Calculated properties

Compound	Symmetry	Method	Density of states within about 0.2 eV of the Fermi level [states/eV per atom]
Mg₂Ni₃Si	R-3m, #166	MS2	0.377